According to r2SCAN+rVV10, MeOH adsorbed on fluorinated wurtzite ZnO(10-10), with 11.9 F per nm² (coverage 0.75 per nm², intact) (remark: the surface is metastable, as it has a lower form) has a surface distortion energy of 0.51 eV, a molecular deformation energy on adsorption of 0.07 eV, an interaction energy between the deformed adsorbate and the deformed surface of -1.63 eV, a change in nonlocal dispersion energy on adsorption of -0.19 eV, a zero-point energy change upon adsorption (ΔZPE) of 0.07 eV and a highest harmonic vibrational frequency of the adsorbate of 3143 cm^-1. According to r2SCAN+rVV10, SiH2Cl2 adsorbed on bare RuAl(110) (coverage 1.00 per nm², intact) (remark: at best metastable, as a reacted form is lower in r2SCAN+rVV10) has a surface distortion energy of 0.07 eV, a molecular deformation energy on adsorption of 0.01 eV, an interaction energy between the deformed adsorbate and the deformed surface of -0.97 eV, a change in nonlocal dispersion energy on adsorption of -0.38 eV, a zero-point energy change upon adsorption (ΔZPE) of 0.02 eV and a highest harmonic vibrational frequency of the adsorbate of 2273 cm^-1.